Computed values

Within HSE06, GaRhF6 (gallium rhodium fluoride) [R-3, No. 148] is found to have a bulk elastic modulus of 44 GPa. C2CuN2S2 [P21/c, No. 14] was studied in r2SCAN+D3(BJ), where its lowest Γ-point phonon frequency excluding acoustic modes (imaginary reported as negative) equals 26.93 cm-1.